r2SCAN predicts that orthorhombic Al4CO4 (Cmc21) has a calculated E_g^dir of 4.500 eV.